CHGNet 0.3.0 (machine-learned potential) run on AlAu (space group No. 164), superlattice, 4/4 stacking finished: mean atomic volume = 17.5 Å^3/atom
GGA-PBEsol run on half-Heusler TiIrAs (space group No. 216) (remark: doubtful) finished: effective mass of electrons = 0.25 m_0